Calculated properties

hexagonal TiSiC2 (space group P6_3mc), -4.5% strain applied along the [1-100] axis | PW91 | hole conductivity effective mass (directional harmonic mean): 0.466 m_e